Computed values

the asymmetric 52.2° grain boundary (5 -11 3)/(-5 -9 7) (Σ31) in bcc W was studied in PBEsol + Landauer transport (remark: the same calculation in r2SCAN missed its lab check), where its ASR (area-specific resistance) equals 1.34 fΩ m², its average electron reflection coefficient, incident from the (5 -11 3) grain equals 55.5 %, its average electron reflection coefficient, incident from the (-5 -9 7) grain equals 54.9 % and its Landauer conductance per unit area equals 0.4135 ×10¹⁵ S/m².